formula	space group	system	functional	remark	result
cubic Nb3Au	Pm-3n	Lu atom occupying a Nb lattice site (Lu_Nb), on 1 of 24 sublattice sites	GGA-PBEsol	-	energy of substitution -0.01 eV
BaPdInSn2	-	(100) surface slab, ~10 Å thick, indexed on the ordered crystal's axes, outermost In replaced by Al	r²SCAN	-	electronic density of states near the Fermi level (within about 0.2 eV) 0.556 states/eV per atom
hexagonal NaSrBi	P-62m	-	WC	-	formation energy -0.83 eV per atom
(11-20)-oriented rhombohedral Tl2MnSnCl6 surface	R-3	3.7 Å thick film	HSE12	not the ground state	valence band maximum below the vacuum level 6.51 eV
tetragonal V2MoO6	P42/mnm	-	HSE	-	computed bandgap energy 0.00 eV
TiCoPtGa	I-4m2	(100) surface, 9.6 Å film	r²SCAN	-	E_vac − EF 4.32 eV
tetragonal Y5NiSe4	I4/m	-	HLE17	-	computed bandgap energy 0.00 eV
(010)-oriented orthorhombic AgNi2GaF8 surface	Cmmm	10.1 Å thick film	HISS	-	electron affinity 3.60 eV